AuInS in Pma2, #28
functional: optB88-vdW
N(E) within ~0.4 eV of EF: 0.145 states/eV per atom

In3Ag12Au in Pmmm, #47, -0.8% uniaxial deformation along [010]
functional: DFT-LDA
N(E) within ~0.4 eV of EF: 0.302 states/eV per atom